Simulation summary

With r2SCAN molecular dynamics, we obtain for the recoil ejection of HfCl from the surface of chlorinated monoclinic HfO2(-111), with 2.3 terminal Cl and 6.9 bridging Cl per nm² (kick along the outward normal to the group HfCl as a whole with ligands that it shared with its neighbours, which has 4 Hf-O, 2 Hf-Cl and 2 Cl-Hf bonds to the surface and whose Hf lies 2.16 Å below the highest atom, 1.31 nm² cell at 0 K, one trajectory after a recoil of 22.87 eV, the departing fragment being the kicked atoms with any ligands that hung on them, less any that have broken away) (remark: may be off, as the trajectory didn't conserve energy well) a restoring force on the departing fragment at 13.06 fs of 5.78 eV/Å, a restoring force on the departing fragment at 23.65 fs of 5.39 eV/Å, a restoring force on the departing fragment at 37.15 fs of 4.72 eV/Å, a restoring force on the departing fragment at 51.36 fs of 6.01 eV/Å, a restoring force on the departing fragment at 65.86 fs of 7.58 eV/Å and a restoring force on the departing fragment at 85.14 fs of 8.97 eV/Å.